Calculated properties

Ba3Ir2O9 (R-3c) was studied in r²SCAN, where its maximum on-site magnetic moment equals 0.95 μB, its spontaneous magnetization equals 0.00 T and its min(E_non-FM) − EFM equals -80 meV per magnetic atom.
LaMn2PN(010) surface (Cmcm) was studied in r²SCAN (remark: on the Mn side of (010), next to Mn), where its r2SCAN activation energy for H2 dissociation from the gas phase equals 0.205 eV, its r2SCAN TS energy for H2 dissociation relative to the gas-phase molecule and clean surface equals 0.21 eV and its EFS(H2 dissociation, adjacent fragments, r²SCAN) equals 0.03 eV.